Calculated properties

monoclinic Cu2MgSiSe3S (Cm), V_Cu center, optimal growth conditions for forming the defect | r2SCAN with HSE06 band edges | formation energy (charge 0, Fermi level at VBM): 1.03 eV | formation energy (charge -1, Fermi level at VBM): 1.17 eV
Ge7Si9 (P1), (120) surface, ending in Ge4Si4 over Ge3Si5, from the bulk band edges | HSE06 hybrid DFT | ionization potential: 5.1 eV
rhombohedral Sc2GaN (R-3m), neutral V_Sc center, Sc-rich chemical potentials | r2SCAN meta-GGA | ΔE_f without atomic relaxation: 4.61 eV | variation of the total magnetic moment: 0.0 μ_B
CdZn4Te4S (Imm2), Li on Zn's site, site 4d at 0 0.41 0.05, in the growth that favours it most | r2SCAN+rVV10 with HSE06 band edges | formation energy (charge 0, Fermi level at VBM): 0.93 eV | formation energy (charge -1, Fermi level at VBM): 0.98 eV
β-silicon nitride, Ge_Si-C_N | r2SCAN meta-GGA | E_rel (lowest found at r = 3.11 Å, q = -1, zero at the nearest pair): 0.12 eV | E_rel (lowest found at r = 3.3 Å, q = -1, zero at the nearest pair): 0.17 eV | E_rel (lowest found at r = 3.38 Å, q = -1, zero at the nearest pair): 0.20 eV | E_rel (lowest found at r = 3.58 Å, q = -1, zero at the nearest pair): 0.22 eV
tetragonal Cu2AlBS4 (I-4), B_Al center, optimal growth conditions for forming the defect | r2SCAN with HSE06 band edges | formation energy (charge 0, Fermi level at VBM): 0.40 eV | formation energy (charge -1, Fermi level at VBM): 3.55 eV | formation energy (charge -2, Fermi level at VBM): 6.53 eV
triclinic YZr4O9(001) (P1), terminated by YO over O, Zr and 2 O, from the bulk band edges | HSE06 hybrid DFT | ionization potential: 3.7 eV
monoclinic Li5NbO5 (C2/m), V_Li center, Wyckoff position 2a (0, 0, 0) | r2SCAN with HSE06 band edges | free-to-bound emission linewidth at room temperature (electron capture in charge state 0): 0.76 eV